Computed values

Within r²SCAN+rVV10, hexagonal Na3As(0001) on a trigonal BaMg2As2(0001) substrate is found to have a work per unit area to separate the interface into two free surfaces of 0.736 J m-2, a shortest nearest-neighbour distance across the interface of 2.63 angstrom and an interfacial dipole energy of -1.42 eV.
Within r²SCAN+rVV10 with HSE06 band edges, a film of cubic CdS(110) on B1 LiF(100) is found to have a VBO (CdS − LiF) of 3.63 eV and a CBO (CdS − LiF) of -6.11 eV.
Within r²SCAN+rVV10, zinc-blende BN(100) on a t-HfO2(001) substrate, coincidence cell 2 is found to have a work per unit area to separate the interface into two free surfaces of 4.86 J m-2, a shortest nearest-neighbour distance across the interface of 1.57 angstrom and an interfacial dipole energy of 3.31 eV.
brenkite (Ca2CO3F2) was studied in r²SCAN+rVV10, where its shear modulus G equals 39 GPa and its elastic modulus equals 102 GPa.
a film of cubic Ar(100) on tetragonal RbAlF4(001) was studied in r²SCAN+rVV10 with HSE06 band edges, where its VBO (Ar − RbAlF4) equals -3.52 eV and its CBO (Ar − RbAlF4) equals -2.77 eV.
Within r²SCAN+rVV10, P63/mmc MoS2(0001) on P63mc CdS(0001)A is found to have a work per unit area to separate the interface into two free surfaces of 0.357 J m-2, a shortest nearest-neighbour distance across the interface of 3.11 angstrom and an interfacial dipole energy of -0.227 eV.
Within r²SCAN+rVV10, tetragonal Nb3B2(110) on an orthorhombic Bi2SiO5(110) substrate (remark: this method failed a lab check: work of separation) is found to have a work per unit area to separate the interface into two free surfaces of 3.01 J m-2.
α-Co2Si(100) on a monoclinic BiVO4(010) substrate was studied in r²SCAN+rVV10 (remark: this method failed a lab check: work of separation), where its work per unit area to separate the interface into two free surfaces equals 1.84 J m-2.
Within r²SCAN+rVV10, tetragonal AgAlS2(101) on a tetragonal MgF2(110) substrate is found to have a work per unit area to separate the interface into two free surfaces of 0.451 J m-2, a shortest nearest-neighbour distance across the interface of 1.79 angstrom and an interfacial dipole energy of 0.791 eV.
Within r²SCAN+rVV10, hexagonal Ta2GaC(0001) on a monoclinic La2SiO5(010) substrate (remark: this method failed a lab check: work of separation) is found to have a work per unit area to separate the interface into two free surfaces of 1.30 J m-2.
Within r²SCAN+rVV10, tetragonal TiAl3(112) on a tetragonal Sr3SiO5(110) substrate is found to have a shortest nearest-neighbour distance across the interface of 1.83 angstrom and an interfacial dipole energy of 2.44 eV.
the Ag host with Ru solute at T = 750 K was studied in DFT (r2SCAN), where its Gibbs free energy of grain boundary segregation equals -0.059 eV, its segregation energy at the most favorable site equals -0.045 eV and its volume increase per atom of solute in solid solution equals -2.79 Å³.
Within r²SCAN+rVV10 with HSE06 band edges, a film of tetragonal NaMgAs(101) on cubic SrTiO3(100), coincidence cell 2 is found to have a VBO (NaMgAs − SrTiO3) of 2.58 eV and a CBO (NaMgAs − SrTiO3) of 1.00 eV.
Within r²SCAN+rVV10, hexagonal Be(0001) on a hexagonal Ru(0001) substrate is found to have a work per unit area to separate the interface into two free surfaces of 4.88 J m-2, a shortest nearest-neighbour distance across the interface of 2.17 angstrom and a Φ(Be) − Φ(Ru) of 0.302 eV.
face-centered cubic Pt(111) on a tetragonal Pd4Se(001) substrate, coincidence cell 4 was studied in r²SCAN+rVV10, where its work per unit area to separate the interface into two free surfaces equals 3.29 J m-2, its shortest nearest-neighbour distance across the interface equals 2.56 angstrom and its Φ(Pt) − Φ(Pd4Se) equals 0.906 eV.
Within r²SCAN+rVV10, orthorhombic PbBr2(001) on a cubic GaAs(111)A substrate, coincidence cell 2 is found to have a work per unit area to separate the interface into two free surfaces of 0.406 J m-2, a shortest nearest-neighbour distance across the interface of 2.50 angstrom and an interfacial dipole energy of 0.264 eV.
L12 Ni3Si(100) on an orthorhombic Ca2Sn(100) substrate was studied in r²SCAN+rVV10 (remark: this method failed a lab check: work of separation), where its work per unit area to separate the interface into two free surfaces equals 2.27 J m-2.
the monazite-structured LaPO4(010)–Cu(111) interface was studied in r²SCAN+rVV10, where its interfacial separation equals 2.06 angstrom.
Co2Si-type Ni2Ge(101) on a fcc Cu(111) substrate, coincidence cell 3 was studied in r²SCAN+rVV10, where its work per unit area to separate the interface into two free surfaces equals 3.04 J m-2, its shortest nearest-neighbour distance across the interface equals 2.33 angstrom and its Φ(Ni2Ge) − Φ(Cu) equals -0.0877 eV.
Within r²SCAN+rVV10 with HSE06 band edges, a film of cubic SrTiO3(100) on cubic ScNiSb(100) is found to have a VBO (SrTiO3 − ScNiSb) of -3.29 eV and a CBO (SrTiO3 − ScNiSb) of -0.312 eV.
Within r²SCAN+rVV10 with HSE06 band edges, a film of cubic Tl2PtCl6(111) on hexagonal MoSe2(0001) is found to have a VBO (Tl2PtCl6 − MoSe2) of -1.80 eV and a CBO (Tl2PtCl6 − MoSe2) of -0.637 eV.
α-GaF3(11-20) on a cubic NaF(100) substrate was studied in r²SCAN+rVV10, where its work per unit area to separate the interface into two free surfaces equals 0.575 J m-2, its shortest nearest-neighbour distance across the interface equals 1.85 angstrom and its interfacial dipole energy equals 3.79 eV.
α-Ga(001) on hexagonal Na3P(0001) was studied in r²SCAN+rVV10 with HSE06 band edges (remark: this method failed a lab check: a barrier's change between two metals on one substrate), where its electron barrier height equals 0.256 eV and its hole barrier height equals 0.901 eV.
a film of tetragonal PtS(112) on rhombohedral CaGa2As2(10-14) was studied in r²SCAN+rVV10 with HSE06 band edges, where its VBO (PtS − CaGa2As2) equals -1.32 eV and its CBO (PtS − CaGa2As2) equals -0.154 eV.